Computed values

DFT-r2SCAN predicts that substitutional iodine on the sulfur site (I_S) (site 1 of 2) in ordered ZnS0.4Se0.2Te0.4 (Cm, no. 8) (substitution level 1/6) has a ΔE_sub of 2.36 eV. DFT-PBEsol gives Ni substituting for Fe in Sc2Fe3Ir (R-3m) (1 in 12) a ΔE_sub of -0.19 eV. DFT-HSE06 gives the (110) surface of Sc5RuPd4 (P4/mmm) (4.6 Å film) (remark: doubtful: it includes the strain energy of another functional's geometry) a surface energy per unit area of 1.41 J m-2. DFT-PBEsol gives substitutional sulfur on the selenium site (S_Se) (site 2 of 3) in Ba2GeSe4 (P21/m, no. 11) (substitution level 1/16) a ΔE_sub of -0.15 eV. r2SCAN-L predicts that neutral antisite vanadium on the molybdenum sublattice (next to 8 Mo) in VMo6 (R-3m, no. 166) (Mo-rich environment, 28 atoms per supercell) (remark: doubtful: it includes the strain energy of another functional's geometry) has a formation energy E_f of 0.09 eV. DD-r2SCANH predicts that neutral antisite gallium on the arsenic sublattice (Ga_As) (site 2 of 4) in GaAl2As2Sb (P1, no. 1) (48-atom supercell) (remark: doubtful) has a total spin magnetic moment of the cell of 2 Bohr magnetons. DFT-r2SCAN gives a neutral Al vacancy (site 4 of 5) in Ga2Al5Sb7 (R3m) (42-atom cell, from the pure elements) (remark: doubtful) a formation energy E_f of 2.89 eV. DFT-PBEsol gives a neutral Ag-on-Pt antisite (6-fold site) in Pt2AgSe3 (P-3m1) (36-atom cell, from the pure elements) a formation energy E_f of 0.75 eV.